First-principles data

Within scalar-relativistic MP2, a two-atom system of uncharged B and Ga in free space (head-on impact, CM-frame energies, lowest electronic state obtained) (remark: not checked against measurements) is found to have a minimum approach distance at an energy of 1 eV of 1.542 angstrom, a minimum approach distance at an energy of 3 eV of 1.435 angstrom, a minimum approach distance at an energy of 10 eV of 1.232 angstrom, a minimum approach distance at an energy of 30 eV of 0.986 angstrom, a minimum approach distance at an energy of 100 eV of 0.718 angstrom and a minimum approach distance at an energy of 300 eV of 0.522 angstrom. a substrate-free TiO2 film (tetragonal rutile, P42/mnm) with (101) orientation and 6 layers of cations (in-plane cell optimized, areas taken as A0 (as cut), no surface passivation) was studied in one-shot HSE06 on r2SCAN+rVV10 orbitals and geometries (remark: not checked against measurements; one-shot gaps come out too wide in this compound; the k-mesh can miss a band edge), where its electron affinity E_vac − EC (avg. of both sides) equals 3.67 eV and its calculated bandgap energy (counting any surface states) equals 4.00 eV. Within DFT-r2SCAN, an O atom (bonded to 1 In and 3 Zn at 1.91 to 2.16 Å) in indium zinc oxide (amorphous, 1 In per 5 Zn) (quenched structure 2, no defects) (remark: such values missed their lab check; a learned potential made the glass) is found to have a ¹⁷O QCC (C_Q) of -1.64 MHz and an electric-field-gradient (EFG) asymmetry η of 0.65. Within PBE0-D3(BJ)//ωB97X-D3(BJ), the gas-phase dissociative electron attachment e⁻ + TaCl(OMe) → TaCl⁻ + OCH3 (remark: not checked against measurements; a ground state's spin is unsure) is found to have a 0 K thermochemical threshold energy of 4.13 eV. a (111) rs-SrO/rs-BaO SL ((m, n) = (1, 1) cation layers, stress σ = 0, space group R-3m) was studied in r2SCAN+rVV10 (remark: not checked against measurements), where its average bond length at the Sr sites equals 2.610 angstrom, its min. Sr bond length equals 2.610 angstrom, its effective number of neighbours coordinating strontium equals 6, its largest deviation of Sr from its ideal lattice site equals 0.00 angstrom, its average bond length at the Ba sites equals 2.724 angstrom and its min. Ba bond length equals 2.724 angstrom. An O atom (neighbours Zn at 1.93 Å (which has 4 O), Zn at 1.97 Å (3 O), In at 2.18 Å (5 O), In at 2.34 Å (5 O); 2.77 Å from the defect) at an O vacancy (charge 0; the missing O was bonded to 2 In and 1 Zn; nearest metals Zn at 1.7 Å, In at 1.7 Å, In at 2.1 Å, In at 3.2 Å and In at 3.4 Å) in indium zinc oxide (amorphous, 1 In per 1 Zn) was studied in HSE06 on r2SCAN geometries (remark: such values missed their lab check; a learned potential made the glass), where its ¹⁷O QCC (C_Q) equals 2.61 MHz and its electric-field-gradient (EFG) asymmetry η equals 0.50. A Zn atom (bonded to 4 O; 3.38 Å from the defect) at interstitial H (charge -1; as H on metal; nearest metals In at 1.9 Å, Zn at 2.1 Å, Ga at 2.1 Å, Zn at 2.3 Å and In at 3.1 Å) in glassy InGaZnO4 was studied in LAK on r2SCAN geometries (remark: such values missed their lab check; a learned potential made the glass; usually not the lowest form at this charge), where its zinc-67 quadrupolar coupling C_Q equals 13.7 MHz. Within LAK on r2SCAN geometries, a Ga atom (neighbours O at 1.86, 1.91, 1.92, 1.94 and 1.98 Å; nearest metal Zn at 2.74 Å; 4.76 Å from the defect) at an O vacancy holding one H (charge 0; as H on metal; the missing O was bonded to 1 In and 3 Ga; nearest metals Ga at 1.8 Å, Ga at 2.0 Å, Ga at 2.4 Å, In at 2.5 Å and Ga at 3.3 Å) in amorphous In-Ga-Zn oxide (In:Ga:Zn = 1:4:1) (remark: not checked against measurements; a learned potential made the glass; the isotropic part lacks core polarization; this form is never the stable one in HSE06) is found to have a ⁶⁹Ga isotropic hyperfine coupling constant of 46.1 MHz, a ⁶⁹Ga hyperfine tensor eigenvalue closest to zero of 43.0 MHz, an intermediate-magnitude principal component of the gallium-69 hyperfine interaction of 43.4 MHz and a ⁶⁹Ga hyperfine coupling Azz (largest-magnitude principal value) of 52.0 MHz.